Calculated properties

With r2SCAN meta-GGA, we obtain for KScSe2 [R-3m] a crystallographic density Dx of 3.85 g/cm^3, a formation energy ΔEcp relative to the most competing phases of -131 meV atom⁻¹ and an E_coh of 4.37 eV/atom.
With r2SCAN meta-GGA, we obtain for Pd3Ag2Au4 [P31m] a crystallographic density Dx of 14.75 g/cm^3, a formation energy ΔEcp relative to the most competing phases of 39 meV atom⁻¹, an E_coh of 3.59 eV/atom and a N(EF) of 0.38 per eV per atom.
Calculations on Ta5MoTe4 [Cmmm] with r2SCAN+rVV10 yield a crystallographic density Dx of 11.35 g/cm^3, a formation energy ΔEcp relative to the most competing phases of 77 meV atom⁻¹, an E_coh of 6.02 eV/atom and a N(EF) of 0.43 per eV per atom.
Calculations on Zn4Be3H4Te5 [C2] with r2SCAN+rVV10 yield a crystallographic density Dx of 4.89 g/cm^3, a formation energy ΔEcp relative to the most competing phases of 11 meV atom⁻¹ and an E_coh of 2.87 eV/atom.
Calculations on zinc diiodide (ZnI2) [P1] with r2SCAN meta-GGA yield a crystallographic density Dx of 4.66 g/cm^3, a formation energy ΔEcp relative to the most competing phases of 45 meV atom⁻¹ and an E_coh of 1.99 eV/atom. When ZnI2 (I41/acd) is measured, the density is 4.666 g/cm³ (287.2 K) and the cohesive energy is 1.83 eV per atom.
Calculations on KZr4O3 [R-3m] with r2SCAN meta-GGA yield a crystallographic density Dx of 5.75 g/cm^3, a formation energy ΔEcp relative to the most competing phases of 129 meV atom⁻¹, an E_coh of 6.08 eV/atom and a N(EF) of 0.22 per eV per atom.
With r2SCAN meta-GGA, we obtain for CsLi4BaSrLaAl12N16 [I-4] a crystallographic density Dx of 4.11 g/cm^3, a formation energy ΔEcp relative to the most competing phases of 55 meV atom⁻¹ and an E_coh of 5.04 eV/atom.
With r2SCAN+rVV10, we obtain for ScInHfSe4 [P21/m] a crystallographic density Dx of 6.05 g/cm^3 and an E_coh of 4.90 eV/atom.
Calculations on Mn3Bi2S2 [I213] with r2SCAN meta-GGA yield a crystallographic density Dx of 6.87 g/cm^3, a formation energy ΔEcp relative to the most competing phases of 210 meV atom⁻¹, an E_coh of 3.32 eV/atom and a N(EF) of 0.26 per eV per atom.
With r2SCAN meta-GGA, we obtain for Sr5Zr3F22 [P21212] a crystallographic density Dx of 4.63 g/cm^3, a formation energy ΔEcp relative to the most competing phases of -9 meV atom⁻¹ and an E_coh of 5.70 eV/atom.
Calculations on KTaN2 [Cmce] with r2SCAN meta-GGA yield a crystallographic density Dx of 5.12 g/cm^3 and an E_coh of 5.58 eV/atom.
With r2SCAN meta-GGA, we obtain for La17GdO24Cl6 [P2/m] a crystallographic density Dx of 5.57 g/cm^3, a formation energy ΔEcp relative to the most competing phases of 66 meV atom⁻¹ and an E_coh of 6.61 eV/atom.
Calculations on Al5Si [Cmmm] with r2SCAN meta-GGA yield a crystallographic density Dx of 2.91 g/cm^3, a formation energy ΔEcp relative to the most competing phases of 96 meV atom⁻¹, an E_coh of 3.68 eV/atom and a N(EF) of 0.36 per eV per atom.
Calculations on Sc4C3 [Cmmm] with r2SCAN+rVV10 yield a crystallographic density Dx of 3.44 g/cm^3, a formation energy ΔEcp relative to the most competing phases of 136 meV atom⁻¹, an E_coh of 6.24 eV/atom and a N(EF) of 0.54 per eV per atom.
With r2SCAN meta-GGA, we obtain for NaFe4Pt2 [P42/mnm] a crystallographic density Dx of 9.60 g/cm^3, a formation energy ΔEcp relative to the most competing phases of 175 meV atom⁻¹, an E_coh of 4.49 eV/atom and a N(EF) of 0.47 per eV per atom.
Calculations on Sc6Ge7Br [Pmmn] with r2SCAN+rVV10 yield a crystallographic density Dx of 5.10 g/cm^3, a formation energy ΔEcp relative to the most competing phases of 39 meV atom⁻¹, an E_coh of 4.84 eV/atom and a N(EF) of 0.43 per eV per atom.
Calculations on Ta3Ga2C2 [P-3m1] with r2SCAN meta-GGA yield a crystallographic density Dx of 11.84 g/cm^3, a formation energy ΔEcp relative to the most competing phases of 15 meV atom⁻¹, an E_coh of 6.93 eV/atom and a N(EF) of 0.25 per eV per atom.
With r2SCAN meta-GGA, we obtain for CuGePSe [Pca21] a crystallographic density Dx of 5.04 g/cm^3, a formation energy ΔEcp relative to the most competing phases of 4 meV atom⁻¹ and an E_coh of 3.64 eV/atom.
Calculations on Cu2HgSiSeS3 [Cm] with r2SCAN meta-GGA yield a crystallographic density Dx of 5.51 g/cm^3, a formation energy ΔEcp relative to the most competing phases of 30 meV atom⁻¹ and an E_coh of 3.49 eV/atom.
Calculations on lead hafnium oxide (PbHfO3) [P21/c] with r2SCAN meta-GGA yield a crystallographic density Dx of 9.48 g/cm^3, a formation energy ΔEcp relative to the most competing phases of 48 meV atom⁻¹ and an E_coh of 6.27 eV/atom.
Calculations on Ga7Se10 [R32] with r2SCAN+rVV10 yield a crystallographic density Dx of 4.98 g/cm^3, a formation energy ΔEcp relative to the most competing phases of 3 meV atom⁻¹ and an E_coh of 3.53 eV/atom.
With r2SCAN+rVV10, we obtain for LaAsS [P4mm] a crystallographic density Dx of 5.71 g/cm^3, a formation energy ΔEcp relative to the most competing phases of 28 meV atom⁻¹, an E_coh of 5.36 eV/atom and a N(EF) of 0.12 per eV per atom.
Calculations on Li2Mg3Ni2AlO8 [P-1] with r2SCAN+U yield a crystallographic density Dx of 4.24 g/cm^3 and a formation energy ΔEcp relative to the most competing phases of 15 meV atom⁻¹.
With r2SCAN meta-GGA, we obtain for GdH9C6O9 [P21] a crystallographic density Dx of 2.59 g/cm^3, a formation energy ΔEcp relative to the most competing phases of 136 meV atom⁻¹ and an E_coh of 4.95 eV/atom.